Calculated properties

ZrVNi (space group Imma) by DFT-r2SCAN => net magnetization 0.16 μ_B/atom
Tl2NiNp3O12 (space group C2/m) by DFT-r2SCAN => net magnetization 0.17 μ_B/atom
ScFeAl4 (space group Pmma) by DFT-r2SCAN => net magnetization 0.00 μ_B/atom
Y6Fe2Sb (space group Immm) by DFT-r2SCAN => net magnetization 0.20 μ_B/atom
Ba2Ni (space group C2/m) by r2SCAN+rVV10 => net magnetization 0.00 μ_B/atom
Sc2VFe5B2 (space group P4/mbm) by DFT-r2SCAN => net magnetization 0.00 μ_B/atom
FeAl2 (space group Fddd) by DFT-r2SCAN => net magnetization 0.00 μ_B/atom
CrPd2Pt (space group P4/mmm) by DFT-r2SCAN => net magnetization 0.00 μ_B/atom